Formula; Symmetry; Theory; Result
Rh2InGa2; P4/mbm; r2SCAN meta-GGA; "avg. Bader charge (Rh) -0.76 e; avg. Bader charge (In) 0.54 e; avg. Bader charge (Ga) 0.50 e"
C14H8ClCrHgNO3; P21, monoclinic; r2SCAN+rVV10; avg. Bader charge (Cl) -0.52 e